Relaxed structures from a DFT study of the reaction SiH3N(CH3)2* → N(CH3)2* + SiH3* on Si-terminated tetragonal MoSi2(112) precovered with 19.4 Mo per nm²

They can include metastable forms and reference structures, such as a clean host or a free molecule. Learned potentials proposed many of the starting structures, and made any amorphous part.

A slab (Mo48Si60), relaxed in rev-vdW-DF2 with the first 48 atoms held:
108
Lattice="12.8556 0 0 -3.222 9.6417 0 0 0 27.5" pbc="T T F"
Si 3.178 3.18 6
Si 9.606 3.18 6
Si -0.039 6.394 6
Si 6.389 6.394 6
Si 3.172 9.608 6
Si 9.6 9.608 6
Si 5.609 2.397 6.673
Si 12.036 2.397 6.673
Si 2.392 5.611 6.673
Si 8.82 5.611 6.673
Si -0.825 8.825 6.673
Si 5.603 8.825 6.673
Mo 1.581 1.583 7.321
Mo 8.009 1.583 7.321
Mo 4.793 4.797 7.321
Mo 11.22 4.797 7.321
Mo 1.576 8.011 7.321
Mo 8.004 8.011 7.321
Si 3.982 0.769 7.968
Si 10.41 0.769 7.968
Si 0.765 3.983 7.968
Si 7.193 3.983 7.968
Si 3.977 7.197 7.968
Si 10.404 7.197 7.968
Si 3.196 3.199 8.641
Si 9.624 3.199 8.641
Si -0.02 6.413 8.641
Si 6.407 6.413 8.641
Si 3.191 9.627 8.641
Si 9.619 9.627 8.641
Mo 5.597 2.385 9.289
Mo 12.024 2.385 9.289
Mo 2.38 5.599 9.289
Mo 8.808 5.599 9.289
Mo -0.836 8.813 9.289
Mo 5.591 8.813 9.289
Si 1.57 1.571 9.937
Si 7.997 1.571 9.937
Si 4.781 4.785 9.937
Si 11.209 4.785 9.937
Si 1.564 7.999 9.937
Si 7.992 7.999 9.937
Si 4 0.787 10.609
Si 10.428 0.787 10.609
Si 0.784 4.001 10.609
Si 7.212 4.001 10.609
Si 3.995 7.215 10.609
Si 10.423 7.215 10.609
Mo 3.186 3.188 11.279
Mo 9.613 3.187 11.28
Mo -0.031 6.401 11.28
Mo 6.397 6.401 11.279
Mo 3.18 9.615 11.279
Mo 9.608 9.616 11.28
Si 5.597 2.384 11.916
Si 12.025 2.385 11.916
Si 2.38 5.599 11.917
Si 8.809 5.598 11.916
Si -0.836 8.812 11.917
Si 5.591 8.812 11.916
Si 1.585 1.586 12.578
Si 8.013 1.585 12.579
Si 4.796 4.8 12.578
Si 11.224 4.8 12.578
Si 1.58 8.014 12.579
Si 8.008 8.014 12.578
Mo 4.006 0.792 13.215
Mo 10.434 0.792 13.214
Mo 0.79 4.006 13.215
Mo 7.217 4.006 13.214
Mo 4 7.22 13.214
Mo 10.429 7.22 13.215
Si 3.202 3.198 13.933
Si 9.626 3.198 13.937
Si -0.017 6.413 13.935
Si 6.412 6.412 13.934
Si 3.195 9.625 13.936
Si 9.622 9.628 13.934
Si -0.772 2.442 14.616
Si 5.661 2.437 14.618
Si 2.441 5.651 14.624
Si 8.87 5.654 14.615
Si -0.778 8.869 14.622
Si 5.655 8.865 14.616
Mo 1.607 1.612 15.183
Mo 8.036 1.606 15.184
Mo -1.611 4.822 15.183
Mo 4.822 4.824 15.182
Mo 1.6 8.037 15.184
Mo 8.032 8.036 15.182
Mo 4.073 0.886 15.984
Mo 10.508 0.876 15.979
Mo 0.857 4.092 15.988
Mo 7.29 4.093 15.979
Mo -2.356 7.304 15.986
Mo 4.068 7.312 15.982
Mo 0.124 0.132 16.608
Mo 6.519 0.155 16.615
Mo 3.31 3.373 16.608
Mo 9.75 3.353 16.612
Mo 0.105 6.564 16.614
Mo 6.52 6.585 16.608
Mo -0.679 2.554 17.216
Mo 5.735 2.587 17.219
Mo 2.528 5.797 17.228
Mo 8.945 5.784 17.213
Mo -0.668 8.984 17.224
Mo 5.72 9.02 17.216
